First-principles data

Crystal; Symmetry; Case; Functional; Remark; ⁹³Nb isotropic hyperfine coupling constant [MHz]
monoclinic zirconium(IV) oxide; No. 14; F at the O position paired with Nb at the Zr position, charge +1, spin 1/2, on the O site with 3 Zr at a mean 2.09 Å, about C1 symmetry, nucleus: Nb with 6 O at 1.99 to 2.22 Å and 1 F at 2.23 Å, part of the defect and with the most spin; PBEsol on HSE06 geometries; "transition-metal guests' couplings missed their lab check; much of the isotropic part may be the PAW potential's error; the PAW potential put a test molecule's isotropic part far off; the orbital term is left out, and may be large"; -156